Task: estimate the HSE06 ΔSCF on r²SCAN geometries result for an O atom (neighbours Ga at 1.86 Å (which has 4 O), Ga at 1.94 Å (6 O), Zn at 1.98 Å (4 O), In at 2.40 Å (6 O); 3.49 Å from the defect) at interstitial H (charge -1; as H on metal; nearest metals Zn at 1.7 Å, In at 2.0 Å, Ga at 2.5 Å, Zn at 3.0 Å and In at 3.1 Å) in amorphous In-Ga-Zn oxide (In:Ga:Zn = 4:2:3) (remark: not checked against measurements; a learned potential made the glass; usually not the lowest form at this charge; includes a lasting rearrangement of the glass; without the cell's charged background, about 0.2 eV higher per unit of positive charge).
Answer: O 1s core-level binding energy shift relative to the O average in the defect-free film 0.34 eV

Task: estimate the transition-state theory on HSE06-D3(BJ)//r²SCAN+rVV10 result for the reaction O-H* + Ru(EtCp)2 → O-Ru(EtCp)* + EtCpH (Ru(EtCp)2 = bis(ethylcyclopentadienyl)ruthenium) at a full inhibitor layer of (dimethylamino)trimethylsilane (bound by SiMe3(NMe2) + H* → SiC3H9* + C2H7N; 2.7 per nm²), less one molecule per cell, on amorphous Al$_{2}$O$_{3}$ with 7.2 OH/nm² (1.11 nm² cell, gas at 10 Pa) (remark: not checked against measurements; one patch of a glass that a learned potential made; the slab has a lower form; with estimated vibrations).
Answer: Arrhenius activation energy of the gaseous product's desorption step, 250 °C 1.14 eV and log10 of the first-order rate constant for desorption of the gaseous product in s⁻¹ at 250 °C 9.2

Task: estimate the ωB97M-V/SMD//B3LYP-D4 result for cleavage of the Si–O bond in Si(CH$_{3}$)(OH)$_{2}$-OSiH$_{3}$, a molecular model of low-k organosilicate glass, by the H$_{2}$PO$_{4}$⁻ ion in water (3 further explicit waters, etchant at 1 mol/L, associative path) (remark: this method missed its lab check).
Answer: free energy of the pre-reaction complex with respect to the isolated reactants at 25 °C 5.2 kJ mol⁻¹, ΔG‡(TS1) vs. separated reactants (Si–O formation, 25 °C) 55.5 kJ mol⁻¹, ΔG of the adduct intermediate with respect to the separate reactants at 25 °C 52.6 kJ mol⁻¹, relative Gibbs energy of TS2 (Si-O cleavage and H transfer, 25 °C, separated reactants = 0) 72.9 kJ mol⁻¹ and G(product complex) − G(separated reactants) at 25 °C 10.2 kJ mol⁻¹

Task: estimate the a collision-limit estimate on r²SCAN-D4//PBE0-D3(BJ) result for the gas-phase reaction HfCp(NEt2)3 → HfCp(NEt2)2 + NEt2 (remark: not checked against measurements).
Answer: log10 of the upper-bound first-order rate constant (s⁻¹) in the high-pressure limit at 200 °C -16.3, log10 of the upper-bound first-order rate constant (s⁻¹) in the high-pressure limit at 300 °C -9.8 and log10 of the upper-bound first-order rate constant (s⁻¹) in the high-pressure limit at 400 °C -5.3

Q: What does DD-PBE0 give for a single H2O inserted into amorphous In-Ga-Zn oxide (1:3:6 cation ratio) as an intact molecule or an OH pair (mean over sites beside voids, Fermi level at the conduction band minimum, against water vapour) (remark: a learned potential made the glass; not checked against measurements, and a related check on crystals missed; without dispersion)?
A: The formation energy (charge 0, as two hydroxyls) is -1.04 eV and the formation energy (charge 0, as a whole molecule) is -0.58 eV.

Task: estimate the PBEsol + transition-state theory with r²SCAN vibrations result for SiTi [#62] (stoichiometric crystal) (remark: the same calculation in r2SCAN missed its lab check on diffusion in compounds; leaves out a mechanism that could be faster; a lower path may exist).
Answer: diffusion activation energy Q of Si in the c direction at 300 °C (net atomic transport, not tracer) 5.20 eV, log10 of the mass-transport (non-tracer) diffusion coefficient of Si along the c axis in cm²/s at 100 °C -69.9, log10 of the mass-transport (non-tracer) diffusion coefficient of Si along the c axis in cm²/s at 300 °C -45.4 and log10 of the mass-transport (non-tracer) diffusion coefficient of Si along the c axis in cm²/s at 400 °C -38.6

Q: What does r²SCAN with HSE06 band edges give for B$_{C}$ in diamond (C) (with the pure elements as reservoirs) (remark: not checked against measurements)?
A: The defect formation energy with E$_{F}$ halfway between the VBM and CBM is -0.65 eV and the lowest-formation-energy charge state at midgap is -1 e.

Task: estimate the r²SCAN+rVV10 result for the reaction O-H* + MoO2Cl2 → O-MoO2Cl* + HCl at a full inhibitor layer of 1,3-diisopropylimidazol-2-ylidene (bound by IiPr + H* → C9H17N2*; 0.7 per nm²) on amorphous SiO$_{2}$ with 4.1 OH/nm² (1.45 nm² cell) (remark: not checked against measurements; from a constrained structure, not a true saddle; one patch of a glass that a learned potential made; the slab has a lower form).
Answer: apparent activation energy relative to the separated reactants -0.70 eV and activation energy E$_{a}$ referenced to the adsorbed state 0.94 eV

Q: What does B2GP-PLYP-D3(BJ)//ωB97X-D3(BJ) give for the gas-phase dissociation Si(NMe2)3(OEt) → Si(NMe2)3 + OEt (remark: not checked against measurements; a structure keeps a stray imaginary mode)?
A: The BDE(0 K) is 5.17 eV.

Q: What does DD-PBE0 give for oxygen interstitial defect in amorphous In-Ga-Zn oxide of metal composition In:Ga:Zn = 4:1:1 (mean over sites, Fermi level at the conduction band minimum, against ½O2) (remark: a learned potential made the glass; not checked against measurements, and a related check on crystals missed)?
A: The formation energy in charge state 0 is 0.75 eV and the formation energy in charge state -2 is -1.30 eV.

Q: What does ωB97X-D3(BJ) give for the gas-phase protolysis InF3 + CH3OH → In(CH3O)F2 + HF?
A: The R_In–F (reacting bond in reactant 1) is 1.92 Å, the Mayer bond order of the first reactant's reacting indium–fluorine bond is 0.91, the In Hirshfeld charge (first reactant) is 0.99 e, the second reactant's reacting H–O bond length is 0.96 Å and the Mayer bond order of the second reactant's reacting hydrogen–oxygen bond is 0.98.

Task: estimate the DFT (PBEsol) result for L1₂-ordered AgPt$_{3}$ (r2SCAN structure).
Answer: ballistic-limit conductance per cross-sectional area, current crossing the (001) plane 1.09 ×10¹⁵ S/m², ballistic-limit conductance per cross-sectional area, current crossing the (110) plane 1.09 ×10¹⁵ S/m² and ballistic-limit conductance per cross-sectional area, current crossing the (111) plane 1.06 ×10¹⁵ S/m²

Task: estimate the PBE0-D3(BJ)//ωB97X-D3(BJ) result for the Bi(OH) + OH dissociation channel of the isolated Bi(OH)$_{2}$ molecule (remark: not checked against measurements).
Answer: BDE(0 K) 2.65 eV

Task: estimate the r²SCAN-D4//ωB97X-D3(BJ) result for the electron-induced heterolytic cleavage GeF$_{3}$(NH$_{2}$) → GeF$_{2}$(NH$_{2}$)⁺ + F⁻ in the gas phase (remark: not checked against measurements).
Answer: thermodynamic threshold energy at 0 K 10.55 eV

Q: What does LAK on r²SCAN geometries give for an H atom (neighbours Ga at 1.65 Å (which has 3 O), Zn at 1.76 Å (3 O); nearest O at 2.78 and 2.80 Å) at an O vacancy holding two H (charge 0; as two H on metals; the missing O was bonded to 1 In and 2 Ga; nearest metals Ga at 1.6 Å, In at 2.2 Å, Ga at 2.5 Å, Zn at 2.9 Å and Ga at 3.6 Å) in amorphous InGaZnO4 of low density (5.53 g/cm³) (remark: such values missed their lab check, which had only other elements; a learned potential made the glass)?
A: The nuclear quadrupole coupling constant C_Q of ²H is 0.077 MHz and the asymmetry η$_{Q}$ of the quadrupole coupling tensor is 0.18.

Task: estimate the r²SCAN ΔSCF result for F on O's site next to N on O's site in monoclinic HfO2 [P21/c] (charge 0, on the O site with 3 Hf at 2.04 to 2.14 Å and the O site with 4 Hf at 2.14 to 2.25 Å, atom: Hf with 5 O at 2.05 to 2.23 Å, 1 N at 2.11 Å and 1 F at 2.31 Å, 2.1 Å from the defect) (remark: such values missed their lab check, which had only other elements; the frozen core may make Hf's shifts 10 to 20% too large).
Answer: Hf 4f core-electron binding energy shift (ΔCEBE) relative to the pristine lattice -0.22 eV, initial-state contribution to the Hf 4f core-level shift relative to the perfect crystal -0.12 eV and final-state relaxation contribution to the Hf 4f BE shift from the perfect-lattice value -0.10 eV